When the Pd_Pt defect in Ag2PtSr5 (P-1) (1 of 4 replaced) is calculated with r2SCAN+rVV10, the substitutional energy is 0.8 eV.
We ran AM05 on the Ca_Pt defect in α-Pt2Si (1 of 16 replaced) (remark: doubtful: it includes the strain energy of another functional's geometry) and found that its substitutional energy is 1.8 eV.
We ran PET-OMAD-S (machine-learned potential) on the As_Sn defect in CuPd2Sn (P4/mmm) (1 of 8 replaced) and found that its substitutional energy is 0.9 eV.
We ran DFT (PBEsol) on the As_S defect in Ba3Cr2S6 (R-3c) (1 of 24 replaced) (remark: not the ground state) and found that its substitutional energy is 2.1 eV.